Computed values

At the SOGGA level, a neutral chromium-on-magnesium antisite (Cr<sub>Mg</sub>) in GaCr<sub>3</sub>Mg<sub>2</sub>S<sub>8</sub> (R-3m) (supercell size: 28 atoms) (remark: not the ground state) shows a total spin magnetic moment of the cell of 21.97 μ_B and a maximum site-projected spin moment of 3.403 μ_B.
At the r2SCANh level, a neutral missing aluminum atom (V<sub>Al</sub>) (next to 1 N) in Al<sub>3</sub>Ga<sub>4</sub>N<sub>3</sub>P<sub>4</sub> (Cm) (supercell size: 42 atoms) (remark: doubtful: the moment doesn't fit the electron count, so bands are partly filled on this k-mesh) shows a total spin magnetic moment of the cell of 0.500 μ_B and a maximum site-projected spin moment of 0.147 μ_B.
At the r2SCAN+rVV10 level, a neutral missing scandium atom (V<sub>Sc</sub>) in WSc<sub>2</sub>Ba<sub>3</sub>O<sub>9</sub> (P-3m1) (supercell size: 30 atoms) shows a total spin magnetic moment of the cell of 3 μ_B and a maximum site-projected spin moment of 0.737 μ_B.
According to PBEsol, a rhenium-on-titanium substitution (Re<sub>Ti</sub>) in ilmenite nickel titanium trioxide (substituted fraction x = 1/8) (remark: not the ground state; doubtful) has a total spin magnetic moment of the cell of 13 μ_B and a maximum site-projected spin moment of 1.478 μ_B.
At the HISS level, Si substituting for Pt in PtMn (P4/mmm) (1 in 16) shows a total spin magnetic moment of the cell of 0.000 μ_B.
According to r2SCAN+rVV10, a neutral Zr-on-Sc antisite (site 1 of 2) in Sc2PbZrO6 (R3) (70-atom cell) has a total spin magnetic moment of the cell of 1 μ_B and a maximum site-projected spin moment of 0.147 μ_B.
According to PBEsol, a neutral Al vacancy (site 1 of 2) in ScInAlN3 (P3m1) (36-atom cell) (remark: doubtful: the moment doesn't fit the electron count, so bands are partly filled on this k-mesh) has a total spin magnetic moment of the cell of 0.745 μ_B and a maximum site-projected spin moment of 0.205 μ_B.
According to WC, a neutral native phosphorus interstitial (P<sub>i</sub>) in AlIn<sub>3</sub>P<sub>2</sub>Sb<sub>2</sub> (Cmm2) (supercell size: 32 atoms) has a total spin magnetic moment of the cell of 0.928 μ_B and a maximum site-projected spin moment of 0.314 μ_B.
According to optB86b-vdW+U, a neutral missing oxygen atom (V<sub>O</sub>) (site 2 of 5) in H<sub>4</sub>MnPO<sub>5</sub>F (P-1) (supercell size: 24 atoms) has a total spin magnetic moment of the cell of 10 μ_B and a maximum site-projected spin moment of 4.651 μ_B.
At the LDA level, neutral interstitial hydrogen (H<sub>i</sub>) in GaBP<sub>2</sub> (P-4m2) (supercell size: 32 atoms) shows a total spin magnetic moment of the cell of 0.926 μ_B and a maximum site-projected spin moment of 0.186 μ_B.
According to PBEsol, a chromium-on-zinc substitution (Cr<sub>Zn</sub>) in LN-type zinc metatitanate (substituted fraction x = 1/8) (remark: doubtful: the cell isn't fully relaxed) has a total spin magnetic moment of the cell of 2.001 μ_B and a maximum site-projected spin moment of 2.265 μ_B.
According to optB86b-vdW+U, a neutral missing hafnium atom (V<sub>Hf</sub>) in TiZrHf<sub>2</sub>O<sub>8</sub> (C2/m) (supercell size: 36 atoms) has a total spin magnetic moment of the cell of 3.909 μ_B and a maximum site-projected spin moment of 0.494 μ_B.
According to r2SCAN, an antimony-on-tellurium substitution (Sb<sub>Te</sub>) (site 3 of 4) in Cd<sub>5</sub>MgSe<sub>2</sub>Te<sub>4</sub> (P3m1) (substituted fraction x = 1/12) (remark: doubtful: the moment doesn't fit the electron count, so bands are partly filled on this k-mesh) has a total spin magnetic moment of the cell of 0.556 μ_B and a maximum site-projected spin moment of 0.176 μ_B.
At the r2SCAN+D3(BJ) level, a vanadium-on-titanium substitution in TiZr<sub>2</sub>HfS<sub>8</sub> (P3m1) (substituted fraction x = 1/4) shows a total spin magnetic moment of the cell of 1 μ_B and a maximum site-projected spin moment of 1.205 μ_B.
At the r2SCAN level, a neutral native molybdenum interstitial (Mo<sub>i</sub>) in Y<sub>2</sub>SiMoO<sub>8</sub> (C2) (supercell size: 24 atoms) (remark: doubtful: the moment doesn't fit the electron count, so bands are partly filled on this k-mesh) shows a total spin magnetic moment of the cell of 0.817 μ_B and a maximum site-projected spin moment of 0.880 μ_B.
At the HSE12s level, an antimony-on-sulfur substitution (Sb<sub>S</sub>) (site 1 of 4) in VMoNb<sub>2</sub>S<sub>8</sub> (P-6m2) (12.5% Sb doping) shows a total spin magnetic moment of the cell of 1.743 μ_B and a maximum site-projected spin moment of 1.219 μ_B.
According to LDA, a neutral missing aluminum atom (V<sub>Al</sub>) in AlKC<sub>2</sub>O<sub>6</sub> (R-3) (supercell size: 40 atoms) has a total spin magnetic moment of the cell of 3 μ_B and a maximum site-projected spin moment of 0.322 μ_B.
At the PBEsol level, N substituting for O (site 1 of 6) in Zr3HfO8 (Pmm2) (12.5% N) shows a total spin magnetic moment of the cell of 1 μ_B and a maximum site-projected spin moment of 0.512 μ_B.
According to r2SCAN, B substituting for Cu (5-fold site) in mcbirneyite (Cu3V2O8) (1 in 6) has a total spin magnetic moment of the cell of 4 μ_B and a maximum site-projected spin moment of 0.667 μ_B.
At the r2SCAN+rVV10 level, a carbon-on-oxygen substitution (C<sub>O</sub>) in cubic perovskite strontium titanium trioxide (substituted fraction x = 1/24) shows a total spin magnetic moment of the cell of 2 μ_B and a maximum site-projected spin moment of 1.024 μ_B.
At the SOGGA11-X level, a strontium-on-sodium substitution (Sr<sub>Na</sub>) in NaBC (P6<sub>3</sub>/mmc) (7.14% Sr doping) (remark: doubtful) shows a total spin magnetic moment of the cell of 0.000 μ_B and a maximum site-projected spin moment of 0.000 μ_B.
According to PBEsol, a germanium-on-oxygen substitution (Ge<sub>O</sub>) (site 3 of 3) in hexagonal perovskite Ta<sub>4</sub>Ba<sub>5</sub>O<sub>15</sub> (substituted fraction x = 1/15) (remark: doubtful: the moment doesn't fit the electron count, so bands are partly filled on this k-mesh) has a total spin magnetic moment of the cell of 0.875 μ_B and a maximum site-projected spin moment of 0.290 μ_B.
At the rVV10 level, an arsenic-on-sulfur substitution (As<sub>S</sub>) in InHS (P-1) (substituted fraction x = 1/8) shows a total spin magnetic moment of the cell of 0.978 μ_B and a maximum site-projected spin moment of 0.217 μ_B.
At the r2SCAN level, a gold-on-zinc substitution (Au<sub>Zn</sub>) in zinc tungsten oxide (P2/c) (substituted fraction x = 1/4) shows a total spin magnetic moment of the cell of 1 μ_B and a maximum site-projected spin moment of 0.502 μ_B.